DFT results

With PBEsol, we obtain for the band of the Mo-O stretch of O bonded to C and Mo (one mode per cell) at the reacting site after the step W(CO)6 → W(CO)5* + CO* on Mo(110) (clean) (1.1 nm² cell) (remark: not checked against measurements; the product may have lower forms) an absolute IR intensity A per cell (E-field perpendicular to the surface) of 0.7 km/mol. With PBEsol, we obtain for the band of the symmetric C-H stretch of CH3 bonded to C (mixed with the symmetric C-H stretch of CH2 bonded to C and N; 2 modes per cell) at the reacting site after the step O-H* + SiMe3(NEt2) → O-SiMe2(NEt2)* + CH4 on α-cristobalite SiO$_2$(101) with a single-silanol density of 4.9 nm⁻² (1.6 nm² cell) (remark: not checked against measurements; the product may have lower forms) an absolute IR intensity A per cell (E-field perpendicular to the surface) of 9.5 km/mol. Calculations on the band of the Si-H stretch of SiH2 bonded to Ge and Si (2 modes per cell) at the reacting site after the step Si2H6(g) → Si2H5* + H* (at two bonded surface atoms (bare Si and bare Ge)) on otherwise H-passivated (110) surface of Si (1.3 nm² cell) with PBEsol (remark: not checked against measurements; the product may have lower forms) yield an absolute IR intensity A per cell (E-field perpendicular to the surface) of 7.4 km/mol. Calculations on the band of the In-N stretch of N bonded to two C and In (mixed with the skeletal bend at N bonded to two C and In; one mode per cell) at the reacting site after the step SiMe3(NMe2) → SiMe3* + NMe2* on bare InP(110) (1.5 nm² cell) with rev-vdW-DF2 (remark: not checked against measurements; the product may have lower forms) yield an absolute IR intensity A per cell (E-field perpendicular to the surface) of 1.4 km/mol. Calculations on the band of the antisymmetric N-H stretch of weakly hydrogen-bonded NH2 bonded to Hf and Si (the lower in wavenumber of 2 such; one mode per cell) at the reacting site after the step N-HfCl2(NH2)* + NH3 → N-HfCl(NH2)2* + HCl (earlier: HfCl4 binds at N-H and loses Cl as HCl, then NH3 replaces the grafted group's Cl with NH2, releasing HCl) on β-Si$_3$N$_4$(0001) with surface densities of 6.0 nm⁻² for NH$_2$ and 6.0 nm⁻² for NH (1.5 nm² cell) with r2SCAN+rVV10 (remark: not checked against measurements; the product may have lower forms) yield an absolute IR intensity A per cell (E-field perpendicular to the surface) of 11 km/mol. Calculations on the band of the C-C stretch of CH2 bonded to C and Si (mixed with the rock of CH3 bonded to C; wag of CH2 bonded to C and Si; the higher in wavenumber of 2 such; one mode per cell) at the reacting site after the step O-H* + Si(nPr)Cl3 → O-Si(nPr)Cl2* + HCl on OH-covered monoclinic HfO$_2$($\bar{1}$11) (2.3 terminal OH nm⁻², 2.3 bridging OH nm⁻²) (1.3 nm² cell) with r2SCAN+rVV10 (remark: not checked against measurements; the product may have lower forms) yield an absolute IR intensity A per cell (E-field perpendicular to the surface) of 7.1 km/mol. With PBEsol, we obtain for the band of the umbrella of CH3 bonded to C (2 modes per cell) at the reacting site before the step O-AlMe(OiPr)* + H2O → O-Al(OH)(OiPr)* + CH4 (earlier: AlMe2(OiPr) monomer binds at O-H and loses Me as CH4) on amorphous InGaZnO$_4$ surface with 6.9 OH groups per nm² (1.2 nm² cell) (remark: not checked against measurements; one small patch, and a learned potential made the glass; rough, from few k-points) an in-plane IR intensity per cell (x + y) of 59 km/mol. Calculations on the band of the bend of OH bonded to two Al (the 2nd highest in wavenumber of 3 such; one mode per cell) at the reacting site after the step O-H* + SiPh(OMe)3 → O-SiPh(OMe)2* + MeOH on hydroxylated α-Al$_2$O$_3$(0001) slab bearing 15.3 bridging OH per square nanometer of surface (1.4 nm² cell) with r2SCAN+rVV10 (remark: not checked against measurements; the product may have lower forms) yield an absolute IR intensity A per cell (E-field perpendicular to the surface) of 27 km/mol. Calculations on the band of the symmetric Hf-O stretch of O bonded to Hf and Zr (mixed with the Zr-O stretch of O bonded to Hf and Zr; antisymmetric Zr-O stretch of O bonded to Hf and three Zr; one mode per cell) at the reacting site after the step O-H* + O-HfCl3* → (O)2HfCl2* + HCl (earlier: HfCl4 binds at O-H and loses Cl as HCl) on hydroxylated monoclinic ZrO2(-111), with 4.5 bridging OH per nm² (1.3 nm² cell) with r2SCAN+rVV10 (remark: not checked against measurements; the product may have lower forms) yield an absolute IR intensity A per cell (E-field perpendicular to the surface) of 5.5 km/mol. With r2SCAN+rVV10, we obtain for the band of the Ga-O stretch of O bonded to Ga and Mo (mixed with the skeletal bend at Mo bonded to Cl and three O; one mode per cell) at the reacting site after the step O-H* + MoO2Cl2 → O-MoO2Cl* + HCl on GaAs(110) with 1 ML OH atop surface Ga and 1 ML H atop surface As (one per site) (1.4 nm² cell) (remark: not checked against measurements; the product may have lower forms) an absolute IR intensity A per cell (E-field perpendicular to the surface) of 1.3 km/mol. Calculations on the band of the C-C stretch of CH bonded to two C and Ru (mixed with the bend of CH bonded to two C and Ru; the highest in wavenumber of 3 such; 2 modes per cell) at the reacting site before the step C5H5* → C5H4* + H* (earlier: Cp is adsorbed alone) on Ru(0001) (clean) (1.0 nm² cell) with rev-vdW-DF2 (remark: not checked against measurements) yield an absolute IR intensity A per cell (E-field perpendicular to the surface) of 0.0 km/mol. Calculations on the band of the rock of CH3 bonded to N (the 3rd highest in wavenumber of 3 such; one mode per cell) at the reacting site before the step NMe2* + H* → HNMe2 (earlier: HNMe2 dissociates at a bond to H) on Rh(111) (clean) (1.0 nm² cell) with r2SCAN+rVV10 (remark: not checked against measurements) yield an absolute IR intensity A per cell (E-field perpendicular to the surface) of 0.0 km/mol.